DFT results

An O atom (bonded to 3 In and 1 Ga; 3.37 Å from the defect) at interstitial H (charge -1; as H on metal; nearest metals Zn at 1.9 Å, In at 1.9 Å, In at 2.1 Å, In at 3.2 Å and In at 3.3 Å) in In-Ga-Zn oxide (amorphous, 2:2:1 metal atomic ratio) was studied in HSE06 on r2SCAN geometries (remark: such values missed their lab check; a learned potential made the glass; usually not the lowest form at this charge), where its electric quadrupole coupling constant C_Q of the O-17 nucleus equals 2.40 MHz.
Within r²SCAN, hydrogen-occupied oxygen vacancy (one H) in amorphous Ga2O3 (charge 0, with H bonded to Ga at 1.61 Å, Ga at 1.76 Å, and 2.55 Å from the nearest O) (remark: a learned potential made the glass) is found to have a QTAIM charge of H of -0.42 e.
Within r2SCAN+rVV10, a surface O atom (bonded to Si, and to Hf of the adsorbate; 0.3 Å below the adsorbate-free surface's top heavy atom) beside the adsorbed product of the step O-H* + HfCl4 → O-HfCl3* + HCl on SiO2(0001) (α-quartz, 9.7 geminal silanols/nm²) (coverage 0.70 per nm²) (remark: the product may have lower forms) is found to have a d(O–Si) of 1.61 Å and a distance from surface O to the bonded Hf atom of the adsorbate of 1.92 Å.
Within r2SCAN+rVV10, SiMe4 adsorbed on bare W(110) (coverage 0.88 per nm², intact) (remark: this method missed its lab check) is found to have an energy of adsorption, negative when adsorption is favorable of -0.55 eV.
C2H5* + O* → CH3CH* + OH* on Mo(111) was studied in rev-vdW-DF2, where its C–H distance in the transition state, breaking bond equals 1.48 Å, its d_TS(H-O), forming bond equals 1.27 Å, its ν_imag of the transition state (magnitude, slab frozen) equals 1498 1/cm, its transition-state net Bader charge of the adsorbate equals -1.47 e and its E_ZPE(TS) − E_ZPE(IS) equals -0.13 eV.
Within PBE0-D3(BJ)//ωB97X-D3(BJ), the gas-phase ion-pair formation e⁻ + Si(NMe2)2(OH) → Si(NMe2)2⁺ + OH⁻ + e⁻ (remark: not checked against measurements) is found to have a thermodynamic threshold (T = 0 K) of 9.24 eV.
The reaction Si3H8(g) → SiH(SiH3)2* + H* (dissociative adsorption) at the two atoms of the upper terrace's last dimer (bare Si and bare Si) on Si(001)-(2×1) with SB steps having rebonded edges and H passivation away from the reaction site (4.73 nm² cell) was studied in HSE06-D3(BJ)//r2SCAN+rVV10 with a CCSD(T) cluster correction (remark: not checked against measurements), where its adsorption energy of the reactant before it reacts (negative values mean binding) equals -0.47 eV and its reaction energy ΔE, separated reactants → product equals -2.54 eV.
Within HSE06 on r2SCAN+rVV10 geometries, (Ga, Ta) co-doped TiO2 in the α-PbO2 structure (1 Ga and 1 Ta on Ti sites per 16 f.u.) (lowest arrangement found, stress-free, space group C2) (remark: not checked against measurements; the α-PbO2-type cell's phonons weren't tested) is found to have a calculated band gap of 4.20 eV.